Calculations on a random O atom in amorphous InGaZnO_x (In/Ga/Zn molar ratio 2/1/2) (defect-free) with r²SCAN with a full core hole (remark: such values missed their lab check; a learned potential made the glass) yield an onset of the O K-edge absorption (where the cross-section reaches 0.25 Mb, with 1 eV broadening, calibrated to ZnO's measured peak, mean over 56 sites) of 531.96 eV, an onset of the O K-edge absorption (where the cross-section reaches 0.25 Mb, with 1 eV broadening, calibrated to ZnO's measured peak, lowest of 56 sites) of 530.97 eV, an onset of the O K-edge absorption (where the cross-section reaches 0.25 Mb, with 1 eV broadening, calibrated to ZnO's measured peak, highest of 56 sites) of 533.01 eV, a scatter (1σ) of the onset of the O K-edge absorption (over 56 sites) of 0.51 eV and an onset of the O K-edge absorption (where the cross-section reaches 0.25 Mb, with 1 eV broadening, calibrated to ZnO's measured peak, mean over the 5 sites where it's bonded to 2 Ga and 1 Zn) of 532.60 eV.
With HSE06-D3(BJ)//r²SCAN+rVV10 with a ωB97M-V cluster correction, we obtain for the etch step (*N)2(*NH)Si(OH) + H2O(g) + NH3(g) → (*N)(*NH)Si(OH)2 + *NH + NH3(g) (H2O breaking the Si-N back bond (to *N), with NH3 as the proton's relay) on (0001) face of beta-Si3N4 carrying 6.0 NH2 and 6.0 NH groups per square nanometer (1.50 nm² cell) (remark: not checked against measurements; a better way to the gas may need less) a desorption energy of the gaseous product of 0.31 eV.
With ωB97M-V/SMD//B3LYP-D4, we obtain for the aqueous cleavage of the Si-H bond of SiH(SiH3)F-H (a cluster model of silicon) by HF2⁻ (3 further explicit waters, etchant at 1 mol/L, associative path) (remark: this method missed its lab check) a Gibbs energy of the reactant complex relative to the separated reactants (25 °C) of 21.8 kJ/mol, a Gibbs energy of the intermediate relative to the separated reactants (adduct, 25 °C) of 7.0 kJ/mol, a Gibbs energy of the second transition state relative to the separated reactants (Si-O forms, Si-H breaks and H transfer, 25 °C) of 52.1 kJ/mol and a Gibbs energy of the product complex relative to the separated reactants (25 °C) of -95.2 kJ/mol.
With RPBE on r²SCAN geometries, we obtain for Zn on Ta's site in amorphous Ta50N32O18 (mean over sites) (remark: not checked against measurements; a learned potential made the glass; only 2 sites gave a value; sites were chosen for an easy hop of the host's atom) a binding energy to a neighbouring Ta vacancy (positive if they attract) of 0.01 eV, a barrier to hop into a neighbouring Ta vacancy of 0.66 eV and an activation energy of the vacancy hop relative to Ta's own (barrier difference less binding) of -1.13 eV.
With PBEsol at r²SCAN's lattice, we obtain for the (H_i–O_C) defect complex in 3C-carborundum in #216 (3C polytype, charge +1, C2v symmetry) a mean distance from H to 2 Si neighbours (for the defect's H, 90-site cell, one k-point) of 1.624 Å and a mean distance from O to 2 Si neighbours (for the defect's O, 90-site cell, one k-point) of 1.739 Å.
With r2SCAN, we obtain for an O atom (bonded to 2 In and 2 Zn; 3.45 Å from the defect) at an O vacancy (charge 0; the missing O was bonded to 1 In and 3 Zn; nearest metals Zn at 1.6 Å, In at 1.6 Å, Zn at 2.2 Å, Zn at 2.8 Å and In at 3.3 Å) in amorphous oxide of In and Zn in the atomic ratio 1:2 (remark: not checked against measurements; a learned potential made the glass; it may ionize in a larger cell; with the core hole its sign may differ) an initial-state O 1s binding-energy shift (relative to its element's mean in the defect-free film) of -0.05 eV and an initial-state O 1s binding-energy shift (relative to the same atom without the defect) of 0.04 eV.
With r²SCAN on r²SCAN+rVV10 geometries, we obtain for 2H-WS2 (P63/mmc) with Sb on 2.08% of the S sites (7.7×10²⁰ cm⁻³) (bulk layered crystal, periodic array of neutral dopants, at the undoped r2SCAN+rVV10 lattice, no spin-orbit coupling) (remark: the same calculation in HSE06 missed its lab check) an optical effective mass of the holes of 0.931 m_e and a unscreened plasma energy of 1.07 eV.
Calculations on the point defect Hg_Mg in B1 magnesia (charge +1, spin 1/2, about D4h symmetry, nucleus: Mg with 6 O at 2.06 to 2.14 Å, 3.03 Å from the atom with the most spin, mean of 4 alike) with DD-PBE0 on HSE06 geometries (remark: the isotropic part lacks core polarization) yield an isotropic ²⁵Mg hyperfine coupling a of 1.06 MHz and an axial ²⁵Mg hyperfine coupling b (A∥ = a + 2b) of 0.07 MHz.
With HSE06, we obtain for the (Na_i–C_O) defect complex in alpha-quartz silicon dioxide (in its lowest form at each charge) (remark: the supercell may bias an open shell's anisotropy; it may have changed its form; not checked against measurements) a change in formation energy at +2% biaxial strain in the (001) plane (charge 0) of -253 meV.
With r²SCAN ΔSCF on r²SCAN+rVV10 geometries, we obtain for a C atom (in C4H10AlO; bonded to H, O and 2 C) of the adsorbed product of the step O-H* + AlMe2(OiPr) → O-AlMe(OiPr)* + CH4 on hydroxyl-covered m-HfO2(-111) with terminal OH at 2.3/nm², bridging OH at 2.3/nm² and H2O at 2.3/nm² (coverage 0.76 per nm²) (remark: its lab check passed, but had no case like this; the product may have lower forms) a core-level C 1s binding energy (from the vacuum level of the adsorbate-free surface, calibrated to one measured line) of 291.43 eV.
Calculations on the reaction CH2C(O)CHC(O)O* → CHC(O)CHC(O)O* + H* on Rh(100) with RPBE//rev-vdW-DF2 (remark: not checked against measurements) yield a reaction energy (each species adsorbed separately) of 0.28 eV.
Calculations on H loss from SiH2Cl2* to give SiHCl2* and H* on the Si-terminated (10-12) facet of TaSi2 already carrying 15.7 F adatoms per nm² (1.53 nm² cell) with r²SCAN+rVV10//rev-vdW-DF2 (remark: the same calculation in rev-vdW-DF2 missed its lab check on clean surfaces' barriers; the layer has a lower arrangement that the search missed; the surface itself rearranges; counts from the reactant's rearranged layer; the search may have missed a lower arrangement of the layer; may include a further rebuilding of the surface) yield an energy of the transition state relative to the gas-phase reactant of 1.42 eV.
With r²SCAN+rVV10, we obtain for Mn on Ni sites at the coincidence-matched interface of bilayer graphene with NiAl(110) (one solute atom per 1.04 nm², matched at 9:20 surface cells, rotated by 30°, graphene strained by 0.8% and -1.2%) (remark: not checked against measurements; an idealized interface, with no sites tried inside the graphene) a segregation energy from a substitutional site in bulk NiAl (negative if bound) (most stable site) of -0.65 eV.
Calculations on gaseous HfEt(NMe2)3 (name: tris(dimethylamido)(ethyl)hafnium) with G0W0@ωB97X-D3(BJ)//ωB97X-D3(BJ) (remark: not checked against measurements) yield a binding energy of occupied level 1 (counted from the highest, with levels of like energy grouped) of 8.1 eV, a binding energy of occupied level 2 (counted from the highest, with levels of like energy grouped) of 8.3 eV, a binding energy of occupied level 3 (counted from the highest, with levels of like energy grouped) of 8.6 eV, a binding energy of occupied level 4 (counted from the highest, with levels of like energy grouped) of 11.1 eV, a binding energy of occupied level 5 (counted from the highest, with levels of like energy grouped) of 11.7 eV and a binding energy of occupied level 6 (counted from the highest, with levels of like energy grouped) of 12.1 eV.
Calculations on neutral Ta–O bond hydrolysis in TaO(OH)2–OTaO(OH)2 (Ta2O5 cluster model) in water (no further explicit waters, etchant at 1 mol/L, hydrolysis) with ωB97M-V/SMD//B3LYP-D4 (remark: this method missed its lab check; the metal has fewer neighbors than in many solids, so may react far more easily than its film; the metal may hold too few waters; ωB97M-V's barriers on metals are below measured ones; forms with a further bridge, which can be much lower, were left out) yield a gas-phase electronic part of the Gibbs energy barrier at 25 °C of 29.5 kJ/mol, a continuum solvation part of the Gibbs energy barrier at 25 °C of 17.6 kJ/mol, a zero-point part of the Gibbs energy barrier at 25 °C of -1.8 kJ/mol, a thermal enthalpy part of the Gibbs energy barrier at 25 °C of -2.7 kJ/mol and an entropic (-TΔS) part of the Gibbs energy barrier at 25 °C of 4.7 kJ/mol.
With harmonic transition-state theory on RPBE//rev-vdW-DF2, we obtain for the reaction Mo((CH3)3CN)2(N(CH3)2)2* → Mo((CH3)3CN)(N(CH3)2)2* + (CH3)3CN* on Mo(321) precovered with 16.2 B per nm² (1.67 nm² cell) (remark: the barrier may be far too high, as the path may not begin at the reactant's lowest pose; the surface itself rearranges; only an estimate, as no saddle converged; may be too fast, as any rise to the separated fragments isn't counted) a log10 of the reaction probability per collision from the gas (300 °C) of -16.9.
Calculations on a surface Zr atom (bonded to 6 O, and to O of the adsorbate; 1.2 Å below the adsorbate-free surface's top heavy atom) beside intact adsorbed SiMe3(OMe) on hydroxylated m-ZrO2(-111) slab with 4.5 bridge-bonded OH per nm² of surface (coverage 0.75 per nm²) with HSE06 ΔSCF on r²SCAN+rVV10 geometries (remark: its lab check passed, but had no case like this; its calibration, in a metal, may not carry over; a bond of the surface opens; less sure for a transition metal in a compound) yield a core-level Zr 3d5/2 binding energy (from the vacuum level of the adsorbate-free surface, calibrated to one measured line) of 186.51 eV.
Calculations on the first transition state in the aqueous cleavage of the Si-Si bond of SiF3-SiH2BH3⁻ (a cluster model of boron-doped silicon) by water (3 further explicit waters, in pure water, associative path; at this point: Si-O forms and 2 H transfers) with B3LYP-D4/C-PCM yield a Si-Si distance (bond to the leaving group) of 2.351 Å, a magnitude of the imaginary frequency of 584 cm-1, a Si-O distance (forming bond) of 1.803 Å and an angle between the forming bond and the bond to the leaving group of 95 degrees.
With harmonic transition-state theory on r²SCAN+rVV10//rev-vdW-DF2, we obtain for the conversion of Ru(chd)(CO)3* to co-adsorbed Ru(cyclo[CH2CHCHCHCHCH])(CO)3* and H* on Ru(10-15) covered beforehand with 5.9 NH per nm² (1.69 nm² cell, chd: 1,3-cyclohexadiene) (remark: the same calculation in rev-vdW-DF2 missed its lab check on clean surfaces' barriers; the layer rearranges into a higher form than its reference, and a lower one may exist; the search may have missed a lower arrangement of the layer; DFT didn't follow the whole path; may be too fast, as any rise to the separated fragments isn't counted) a log10 of the reaction probability per collision from the gas (300 °C, if the layer doesn't block it) of 0.0.
Calculations on one He atom in In2O3 with an amorphous structure with PBE0-D3(BJ) on r²SCAN+rVV10 geometries (remark: not checked against measurements; a learned potential made the glass) yield a solution energy at the lowest site (from the free gas, negative if bound, median over 5 cells) of 0.44 eV.
Calculations on the (Te_As–Si_As) defect complex in zinc-blende gallium(III) arsenide in #216 (in its lowest form at each charge) with HSE06 yield a change in formation energy at a hydrostatic volume change of -1.5% (charge 0) of 81 meV, a change in formation energy at a hydrostatic volume change of +1.5% (charge 0) of -79 meV, a change in formation energy at -2% biaxial strain in the (001) plane in the most favourable orientation (charge 0) of 120 meV, a change in formation energy at +2% biaxial strain in the (001) plane in the most favourable orientation (charge 0) of -124 meV, a change in formation energy at -1% strain under uniaxial stress along [110] in the most favourable orientation (charge 0) of 29 meV and a change in formation energy at +1% strain under uniaxial stress along [110] in the most favourable orientation (charge 0) of -31 meV.
Calculations on an extra Mg atom in amorphous WO3 (charge +2, mean over cells' lowest sites) with r2SCAN (remark: this method missed its lab check; a learned potential made the glass) yield a distance from Mg to its nearest atom of 1.96 Å.
Calculations on interstitial O near the interface of orthorhombic Hf0.5Zr0.5O2(100) on amorphous SiO2 (3.0 Å into the orthorhombic Hf0.5Zr0.5O2 from interface 2, bonded to 1 Hf + 2 Zr at charge +1, bonded to 1 Hf + 2 Zr at charge -2) with TASK (remark: one site in one model; includes a wider rearrangement of the stack; the defect moves or rebonds away from this site; its depth differs with its charge; the same calculation in HSE06 missed its lab check) yield a transition level above valence band of orthorhombic Hf0.5Zr0.5O2 (+1/0) of 1.16 eV.
With r²SCAN+rVV10, we obtain for a single Bi adatom at an A step (with a square microfacet) of Au(111) an energy at the step's foot relative to the terrace of -0.844 eV.